SrBe(OH)4 (C2) by r2SCAN+rVV10 => calculated band gap 4.8 eV
CsLuCl4 (No. 13) by PBE => calculated band gap 5.2 eV